We ran r2SCAN+rVV10 on the reaction O-H* + O-Ru(C5H5)* → (O)2Ru* + CpH (later ligand exchange; following O-H* + RuCp2 → O-Ru(C5H5)* + CpH; the grafted Ru is bonded to one O and one OH of the surface) on amorphous SiO₂ with a surface OH concentration of 4.1 per nm² (surface supercell of 1.45 nm²) (remark: may be largely strain; one patch of a glass that a learned potential made) and found that its interatomic distance of the newly created Ru-O bond in the reaction product is 1.95 Å.